Crystal; Symmetry; Theory; Result
Sr2HfNbO6; Fm-3m; HSE06; sizes of the largest moments within atomic spheres (Nb) 0.43 μB
Ba3Cu2Al2F16; P21; HSE06; sizes of the largest moments within atomic spheres (Cu) 0.82 μB
MgVF6; C2/m; HSE06; sizes of the largest moments within atomic spheres (V) 0.78 μB
Mg2FeTeO6; P1; HSE06; sizes of the largest moments within atomic spheres (Fe) 3.41 μB
Ag2IrF6; C2/m; HSE06; sizes of the largest moments within atomic spheres (Ir) 0.54 μB
Cu2O(SeO4); C2/m; HSE06; "sizes of the largest moments within atomic spheres (Cu) 0.75 μB; sizes of the largest moments within atomic spheres (O) 0.15 μB"
Rb4CoO4; P-1; HSE06; "sizes of the largest moments within atomic spheres (Co) 3.07 μB; sizes of the largest moments within atomic spheres (O) 0.38 μB"
Na3Ag4F8; C2/m; HSE06; sizes of the largest moments within atomic spheres (Ag) 0.50 μB